Computed values

According to hybrid DFT (HSE06), neutral gallium on the antimony site (site 3 of 6) in Ga$_5$In$_3$P$_2$Sb$_6$ [Pmm2, No. 25] (32-site supercell) has a calculated electronic gap between occupied and empty levels of 0.000 eV.
According to DFT-PBEsol, a lead atom occupying an indium lattice site in Ba$_3$In$_2$As$_4$ (barium indium arsenide) [C2/m, No. 12] (sublattice concentration 1/6) has a calculated electronic gap between occupied and empty levels of 0.000 eV.
According to SCAN0, a neutral missing oxygen atom (next to 1 Ti) in Pb$_3$Zr$_2$TiO$_9$ (lead zirconium titanium oxide) [P3m1, No. 156] (30-site supercell) has a calculated electronic gap between occupied and empty levels of 2.225 eV.
At the DD-RSH-CAM level, a neutral missing phosphorus atom in glaserite-type LuRb$_3$P$_2$O$_8$ (42-site supercell) shows a calculated electronic gap between occupied and empty levels of 4.562 eV, a total spin moment m$_s$ of the cell of 1 μ_B and a max. atomic spin moment m$_s$ of 0.851 μ_B.
According to DFT (r2SCAN), a germanium atom occupying an arsenic lattice site (next to 2 Al and 2 Ga) in Al$_3$Ga$_5$As$_2$Sb$_6$ [Pm, No. 6] (sublattice concentration 1/4) has a calculated electronic gap between occupied and empty levels of 0.000 eV.
According to optB88-vdW, InGa3As2Sb2 [Cm] (remark: doubtful: the k-points may have missed a band edge, or a crossing of bands) has a calculated electronic gap between occupied and empty levels of 0.088 eV.
At the DFT (r2SCAN) level, neutral boron on the phosphorus site (next to 2 B) in Ga$_3$BNP$_3$ [Amm2, No. 38] (32-site supercell) shows a calculated electronic gap between occupied and empty levels of 0.000 eV.
At the CAM-B3LYP level, a sulfur atom occupying an iodine lattice site in Sr$_2$OI$_2$ [Ibam, No. 72] (sublattice concentration 1/12) shows a calculated electronic gap between occupied and empty levels of 4.878 eV, a total spin moment m$_s$ of the cell of 1 μ_B and a max. atomic spin moment m$_s$ of 0.709 μ_B.